| crystal | space group | case | functional | remark | result |
|---|---|---|---|---|---|
| w-GaN:La with La at 16.7% of cation sites | - | (0001) film at 0% biaxial strain, one quasi-random Ga40La8N48 cell | r2SCAN+rVV10 | not checked against measurements | κ<sub>⊥</sub> (static, perpendicular to c, fixed strain) 12.75; c-axis static dielectric constant, strain-clamped 14.41 |
| gaseous GeH2(CO) | - | - | PBE0-D3(BJ) | - | Ge-H bond distance, center to ligand 1.580 Å; Ge-C bond distance, center to ligand 2.006 Å; intrinsic atomic orbital charge on the central Ge 0.02 e; q(Ge) of the central atom from Bader analysis 0.82 e |
| wurtzite GaN | P63mc | interstitial F, charge -1, no free-carrier scattering, averaged over directions | HSE06 (partly with r2SCAN force constants) + T-matrix and Boltzmann transport | the same calculation in r2SCAN missed its lab check on dopants that give free carriers; the defect's scattering is probably a little low | lattice thermal conductivity at 300 K for a defect concentration of 1 × 10¹⁷ cm⁻³ 238 W/m·K; lattice thermal conductivity κ<sub>L</sub> (300 K, 1e18 defects/cm³) 237 W/m·K; lattice thermal conductivity at 300 K for a defect concentration of 1 × 10¹⁹ cm⁻³ 226 W/m·K; lattice thermal conductivity at 300 K for a defect concentration of 1 × 10²⁰ cm⁻³ 167 W/m·K; κ<sub>L</sub> at 300 K with 1 × 10²¹ defects/cm³ 70.8 W/m·K |
| amorphous In-Ga-Zn-O (In:Ga:Zn = 2:1:3) | - | Zn atom (bonded to 4 O; 3.49 Å from the defect) at interstitial H (charge +1; as a hydroxyl; nearest metals Zn at 2.5 Å, Zn at 2.5 Å, In at 2.7 Å, Zn at 2.7 Å and In at 3.0 Å) | r²SCAN | such values missed their lab check; a learned potential made the glass | nuclear quadrupole coupling constant C_Q of ⁶⁷Zn -10.5 MHz; quadrupolar asymmetry 0.87 |
| intermediate in the gas-phase oxidative addition of SiH<sub>4</sub> to RhCl(CO) to give RhH(SiH<sub>3</sub>)Cl(CO) | - | triplet, with both the old and the new bonds, off the path | PW6B95-D3(BJ)//ωB97X-D3(BJ) | not checked against measurements | H − H(separated reactants) at 298 K -52.3 kJ mol⁻¹ |
| a-Si<sub>3</sub>N<sub>4</sub> slab terminated by NH<sub>2</sub> (4.3 nm⁻²) and NH (4.3 nm⁻²) | - | reaction N-H* + Mo(NtBu)2(NMe2)2 → N-Mo(NtBu)2(NMe2)* + HNMe2 (Mo(NtBu)2(NMe2)2 = bis(tert-butylimido)bis(dimethylamido)molybdenum) at a full inhibitor layer of acetic acid (bound by AcOH + NH2* → C2H3O2* + NH3; 4.3 per nm²), less one molecule per cell,, 1.16 nm² cell | HSE06-D3(BJ)//r2SCAN+rVV10 | not checked against measurements; its edge-sharing tetrahedra may be unusually reactive; one patch of a glass that a learned potential made; the slab has a lower form | reaction energy to the adsorbed products, relative to the separated reactants 0.44 eV |
| the reactant complex of the gas-phase reaction CoCp(CO) + SiH3OH → CoH(OSiH3)Cp(CO) | - | triplet; second reactant: a molecular model of a lone silanol, in its smallest model; surface modeled: silica | PW6B95-D3(BJ)//ωB97X-D3(BJ) | not checked against measurements | H − H(separated reactants) at 298 K -27.7 kJ mol⁻¹ |
| Ti diffusion along the Σ9 (114)[1-10] symmetric tilt grain boundary in bcc W | - | - | RPBE | the same calculation in r2SCAN missed its lab check | segregation energy referenced to the solute's lowest-energy site in bulk W (negative values favor segregation) -0.44 eV |
| bond scission of adsorbed BF<sub>2</sub> that gives BF* and F* on molybdenum (111) | - | - | optB88-vdW//rev-vdW-DF2 | the same calculation in rev-vdW-DF2 missed its lab check | E<sub>a</sub> from the adsorbed reactant 0.50 eV |
| rhombohedral Sb2Te3 | R-3m | C on Sb's site | r2SCAN+rVV10 with HSE06 band edges | an unsure finite-size correction; a charge may not be stable; such peaks were too low in GaN; this method missed its lab check on levels | emission maximum assuming radiative hole capture by a center of charge -1 0.17 eV |
| a Ga vacancy near the interface of Al2O3 on GaN(0001) | - | 3.4 Å into the GaN from interface 1, the Ga face, (0001), of GaN against Al2O3, at a site bonded to 4 N | r²SCAN | one site in one model; the defect moves or rebonds away from this site; includes a wider rearrangement of the stack; the same calculation in HSE06 missed its lab check | defect effective U parameter centered on charge state 0 0.73 eV |
| Rb + Tl system (two neutral atoms in free space) | - | lowest electronic state found, relative to the separate atoms | scalar-relativistic CCSD(T) | not checked against measurements; lacks spin-orbit coupling, which matters here | potential energy of interaction with the atoms 1.1 Å apart 176.1 eV; potential energy of interaction with the atoms 1.2 Å apart 117.6 eV; potential energy of interaction with the atoms 1.3 Å apart 80.12 eV; potential energy of interaction with the atoms 1.4 Å apart 55.45 eV; potential energy of interaction with the atoms 1.5 Å apart 38.87 eV; potential energy of interaction with the atoms 1.6 Å apart 27.54 eV |
| FeSi-type CoSi | - | Zn on the Co site | r²SCAN | not checked against measurements | algebraically smallest eigenvalue of P<sub>ij</sub>, the elastic dipole tensor (positive if the crystal expands) 7.4 eV; median of the three elastic dipole tensor eigenvalues (positive when the crystal tends to expand) 7.4 eV; largest principal value of the elastic dipole tensor (positive for lattice expansion) 10.7 eV |
| gas-phase ion-pair process e⁻ + HfO(OH) → HfO⁺ + OH⁻ + e⁻ | - | - | CCSD(T)//ωB97X-D3(BJ) | not checked against measurements | minimum energy thermochemically required for the reaction at 0 K 10.67 eV |
| gaseous TiCl(OH)2⁻ | - | triplet, anion of: chlorodihydroxotitanium | ωB97X-D3(BJ) | a ground state's spin is unsure | lowest spin population of any hydroxido ligand from Hirshfeld analysis 0.02; highest Hirshfeld spin population ρ<sub>spin</sub> on a single OH ligand 0.04 |
| Ca-Hf co-doped wurtzite AlN with 16.7% Ca and 16.7% Hf on the cation sites | - | (0001) film at +3% biaxial strain, one quasi-random Al32Ca8Hf8N48 cell | GGA-PBEsol | not checked against measurements | κ<sub>⊥</sub> (static, perpendicular to c, fixed strain) 10.84; c-axis static dielectric constant, strain-clamped 14.66 |